First-principles data

| Crystal | Symmetry | Theory | Result |
|---|---|---|---|
| CmHBr2 | P63/mmc | r2SCAN+rVV10 | mean phonon frequency (Cm) 96 cm-1; mean phonon frequency (H) 1025 cm-1; mean phonon frequency (Br) 119 cm-1 |
| Ag2MgGeS4 | I-4 | DFT (r2SCAN) | mean phonon frequency (Ag) 66 cm-1; mean phonon frequency (Mg) 254 cm-1; mean phonon frequency (Ge) 206 cm-1; mean phonon frequency (S) 251 cm-1 |